Calculated properties

compound & case & theory & remark & result \\
\hline
initially bare GaN(10-10), after adsorbing 2.0 H per nm² & reaction H(g) → H(surface), 0.99 nm² cell & rev-vdW-DF2//r2SCAN+rVV10 & not checked against measurements & ΔE$_r$ averaged over coverage from 0 to this value -3.29 eV \\
Ge(111), with one H on each top Ge atom, after adsorbing 0.8 HCl per nm² & reaction HCl(g) → HCl(surface, split or whole), 1.25 nm² cell & r2SCAN+rVV10 & this method missed its lab check on metals; a rebuilt layer, which a real surface needn't reach & ΔE$_r$ averaged over coverage from 0 to this value 0.02 eV \\
initially bare Si(100), with buckled dimers (p(2×2)), after adsorbing 10.2 S per nm² & reaction 1/2 S2(g) → S(surface), 1.18 nm² cell & HSE06//r2SCAN+rVV10 & r2SCAN+rVV10 missed its lab check on metals; a rebuilt layer, which a real surface needn't reach & ΔE$_r$ averaged over coverage from 0 to this value -2.12 eV; ΔE$_r$ averaged over the coverage interval starting at 6.8 nm⁻² and ending at this coverage -1.67 eV \\
tetragonal SrTiO$_3$(001) in a reconstructed, hydroxylated SrO-terminated form with OH shared between two Sr and lattice OH, after F substitution of 3.3 OH nm⁻² & reaction OH(surface) + HF(g) → F(surface) + H2O(g), periodic surface cell, 1.21 nm² in area & RPA@PBEsol//r2SCAN+rVV10 & not checked against measurements & ΔE$_r$ averaged over coverage from 0 to this value -0.75 eV \\